Simulation summary

| Formula | Space group | Method | Distance to the convex hull [meV atom⁻¹] | Cohesive energy [eV atom⁻¹] | D_calc [g/cm3] | Spin-orbit-corrected formation energy per atom [eV atom⁻¹] |
|---|---|---|---|---|---|---|
| Cs2YPuO6 | Fm-3m | r²SCAN | 55 | 5.22 | 6.96 | -2.702 |